rhombohedral Ge<sub>4</sub>SnSiN<sub>8</sub> (R3m, #160), -1% biaxial strain in the (0001) plane; PBEsol; electron band mass: 0.40 m_0